Formula & Symmetry & System & Method & Remark & Result & measured \\
\hline
SnGe₃Se₄ & Cmmm, no. 65 & - & SevenNet-0 (machine-learned potential) & - & Voigt–Reuss–Hill shear modulus 34.72 GPa; isotropic Young's modulus in the Voigt–Reuss–Hill (VRH) scheme 87.26 GPa & - \\
zincblende GaAs & F4̄3m, no. 216 & ε_[001] = -3%, uniaxial & GW (G₀W₀@LDA) & doubtful: a single step from semilocal orbitals may not be sound here & calculated band gap 0.39 eV & unstrained GaAs (zincblende, F-43m): band gap = 1.43 eV \\
MoFeCuZn & P4mm, no. 99 & - & PET-OMat-S (machine-learned potential) & - & volume per atom 13.3 Å³ per atom & - \\
LiBe₂SiGe & P4/nmm, no. 129 & (001) in-plane biaxial strain of -1.5% & MACE-MPA-0 (machine-learned potential) & - & volume per atom 14.0 Å³ per atom & - \\
Cd₄NSbBr₂ & I4̄m2, no. 119 & - & GGA-PBEsol & - & ρ_calc 6.593 g/cm3; mean nearest-neighbour distance 2.565 Å; unit-cell parameter a 5.414 Å; c-axis length 12.81 Å; average Cd-site bond length (first coordination sphere) 2.668 Å & - \\
rocksalt HfC & Fm3̄m, no. 225 & - & r2SCAN meta-GGA & - & density of states within about 0.2 eV of the Fermi energy 0.129 states/eV per atom & - \\
AuBSe₂ & P3m1, no. 156 & (0001) in-plane biaxial strain of -4.5% & GGA-PBEsol & doubtful & ⟨vF⟩ 10.66 10⁵ m/s & - \\
GaAlSb2 & P-4m2 & at 4 GPa & GGA-PBE & - & volume per atom 27.9 Å³ per atom & - \\
VNiSi & F-43m & - & PET-OMat-S (machine-learned potential) & - & Voigt–Reuss–Hill shear modulus 72.45 GPa; isotropic Young's modulus in the Voigt–Reuss–Hill (VRH) scheme 188.5 GPa; second-order elastic constant C11 237.8 GPa; second-order elastic constant C12 118.1 GPa; second-order elastic constant C44 82.33 GPa; νH 0.301 & - \\
HfTiW2Mo2 & Imm2 & +2% biaxial strain in the (001) plane & SevenNet-l3i5 (machine-learned potential) & - & volume per atom 18.1 Å³ per atom & - \\
MoSSe & P-6m2 & - & DFT-LDA & doubtful: it includes the strain energy of another functional's geometry & formation energy per atom -0.90 eV/atom & - \\
TiSSe & - & nanosheet, in-plane uniaxial ε = -1.5%, ⊥ shortest lattice translation & GFN1-xTB (tight binding) & - & strain energy 1.175 meV/atom; in-plane uniaxial stress (+ tensile, − compressive) -0.620 N/m & - \\
ZrTaC2 & R3m & - & GGA-PBE & - & volume per atom 15.2 Å³ per atom & - \\
MgSn₅O₆ & P4mm, no. 99 & - & rev-vdW-DF2 & - & formation energy per atom -1.61 eV/atom & - \\
K₂NaMn₂O₄ & Fddd, no. 70 & - & PBE+U & - & total magnetic moment per atom 1.00 μ_B/atom & - \\
Si5C4Ge & I-4 & +1% biaxial strain in the (001) plane & GGA-PBE & - & out-of-plane strain ε⊥ for the (001) orientation -0.662 % & - \\